Computed values

Compound	System	Method	net charge on the Ru atom in reactant 1 by Hirshfeld partitioning [e]	S–H bond length (reacting bond, second reactant) [Å]	Mayer bond index for the S-H bond that reacts in the second reactant	q_Hirshfeld(S) in reactant 2 [e]
gas-phase oxidative addition Ru(tmm)(CO)2 + H2S → RuH(tmm)(SH)(CO)2	tmm: trimethylenemethane	ωB97X-D3(BJ)	0.34	1.34	0.99	-0.13